Calculated properties

compound; symmetry; system; method; result
Ir2CuZn; P4mm; +0.75% uniaxial strain along [100]; DFT (LDA); "density of states within about 0.2 eV of the Fermi energy 0.787 states/eV per atom; average Fermi velocity 3.523 10⁵ m/s; elastic strain energy 0.585 meV/atom; σ_uniaxial (tensile > 0) 1.558 GPa"
SrCaNBr; #164; -; DFT (LDA); "elastic stiffness constant C13 33.66 GPa; elastic stiffness constant C33 115.5 GPa; elastic stiffness constant C44 35.62 GPa; Poisson's ratio from the Hill-averaged bulk and shear moduli 0.249; polycrystalline longitudinal sound velocity 5.107 km/s; transverse acoustic velocity v_T in polycrystalline form 2.954 km/s"